- brookite titania (Pbca), +1.6% [001] uniaxial strain: DFT-LDA calculated VBM–CBM gap 2.23 eV; vs experiment: unstrained TiO2 (brookite, Pbca): band gap 3.2 eV
- intermetallic Ir2Ni (P-3m1), +1% [11-20] uniaxial strain: PBEsol+DMFT calculated VBM–CBM gap 0.00 eV
- Au3TaSeTe3 (R3m): r2SCAN+D3(BJ) calculated VBM–CBM gap 1.19 eV
- ZnN6 (C2), +3% uniaxial strain along [100]: HSE06 hybrid DFT calculated VBM–CBM gap 4.90 eV